Calculated properties

* AlGa₂PAs₂ in Imm2: PET-OMat-S (machine-learned potential) lowest optical phonon frequency at Γ (imaginary shown as negative) 71.30 cm-1
* MoNbN in P3m1, neutral niobium interstitial, relative to the pure elements, supercell of 27 atoms: DFT-PBEsol (remark: doubtful: two programs disagree under PBEsol) defect formation enthalpy ΔHf 5.1 eV